Calculated properties

1. CuSbTe₂O₈ (Pm, no. 6): SCAN calculated energy gap 0.00 eV